formula & case & functional & result \\
\hline
La- and H-doped o-ZrO2 (Pca2₁), La on 3.12% of cation sites and H on 1.56% of anion sites & σ = 0, single SQS configuration, Zr31LaO63H & r²SCAN+rVV10 & average Bader charge per La atom 2.12 e; average Bader charge per Zr atom 2.69 e; average Bader charge per O atom -1.35 e; average Bader charge per H atom -0.62 e \\
polar orthorhombic (Pca21) HfO2 with La on 6.25% of the cation sites and compensating vacancies on 1.56% of the O sites, with the dopants filling adjacent cation planes in turn, normal to the polar phase's b axis & no applied stress or strain, modeled with a Hf30La2O63 cell & r²SCAN+rVV10 & average Bader charge per La atom 2.14 e; average Bader charge per Hf atom 2.72 e; average Bader charge per O atom -1.37 e \\